First-principles data

| formula | symmetry | case | method | remark | result | lab value |
|---|---|---|---|---|---|---|
| Al5 Fe4 Ni1 | P4/mmm | Au dopant on a Ni site, 1 in 4 | PBEsol | - | lattice constant a 2.875 Å; lattice constant c 14.18 Å; mean distance from the doped site to its 8 nearest neighbours 2.607 Å; change in volume per atom 1.687 % | - |
| monoclinic HfO<sub>2</sub>(110) surface | P2<sub>1</sub>/c | 7.2 Å film | HSE12 | - | theoretical band gap 5.83 eV | bulk HfO2 (monoclinic, P21/c): band gap = 5.7 eV |
| Al1 Ni4(001) surface | Imma | 5.9 Å film | PBEsol+SOC | - | work function 4.46 eV | - |
| Al1 Co3(110) surface | Fm-3m | 7.9 Å film | WC | doubtful: it includes the strain energy of another functional's geometry | surface energy 2.34 J/m² | - |
| AgBiSF2 | Cmcm | Sb substituting for S, 1 in 6 | PBEsol | - | net spin moment of the cell 1 μB; largest spin moment on one atom 0.251 μB | - |
| Co7 Nb2 | - | slab cut parallel to the (001) plane, about 12 Å thick | r2SCAN | doubtful | density of states within about 0.2 eV of the Fermi level 1.091 states/eV per atom; spin polarisation near the Fermi level -41.96 %; largest spin moment on one atom 1.752 μB | - |
| Al1 I4 Na1 | I-4 | - | r2SCAN | - | mean electron mass 0.47 electron masses | - |
| α-SnO | P4/nmm | Lu substituting for Sn, 1 in 16 | PBEsol | - | density of states within about 0.4 eV of the Fermi level 0.113 states/eV per atom | - |